At the PET-OMAD-S (machine-learned potential) level, tetragonal Cl$_{4}$K$_{2}$Pt in P4/mmm (remark: without LO-TO splitting) shows an ω$_{max}$(Γ) of 334 cm-1. Measurements on Cl4K2Pt (P4/mmm) find a highest zone-centre phonon of 333 cm⁻¹ (vibrational spectroscopy).
According to DFT-PBE, tetragonal AlC$_{2}$Ti in P4/mmm (remark: without LO-TO splitting) has an ω$_{max}$(Γ) of 584 cm-1.